r2SCAN+rVV10 run on C15H16N4O4 in #20 finished: N 2p orbital occupancy per atom = 3.3, centre of gravity of the occupied N 2p states with respect to the top of the valence band = -5.82 eV
r2SCAN+U+rVV10 run on Ag3Fe2Br8 in C2/m finished: theoretical band gap = 0.06 eV